[RPBE//rev-vdW-DF2] decomposition of HCOOH* to HCOO* + H* on the (110) surface of molybdenum precovered with ethylbenzene at 1.7 molecules per square nanometer, 1.75 nm² cell, PhEt: ethylbenzene (remark: the search may have missed a lower arrangement of the layer; any barrier to entering the layer is left out): E_TS relative to the gas-phase reactant = 0.21 eV
[rev-vdW-DF2] the reaction CH3CH2OH* → CH3CH2O* + H* on Ru(0001) precovered with 1.9 (EtCp) per nm², 1.59 nm² cell (remark: this method missed its lab check on clean surfaces' barriers; any barrier to entering the layer is left out): E_TS relative to the gas-phase reactant = -0.06 eV